Simulation summary

| crystal | symmetry | functional | E(lowest other structure found) − E(crystal) from an ML potential at its own optimized geometries [meV atom⁻¹] |
|---|---|---|---|
| YPt₄Al₄ | No. 194 | the learned potential PET-MAD | 20 |
| K₃TmO₃ | No. 12 | the learned potential PET-OMat | -50 |
| Sr₃Ir₂O₉ | No. 166 | the learned potential PET-OMATPES | 27 |
| Na₅IO₆ | No. 12 | the learned potential PET-MAD | 88 |
| Mn₄NI₅ | No. 82 | the learned potential PET-OMATPES | -45 |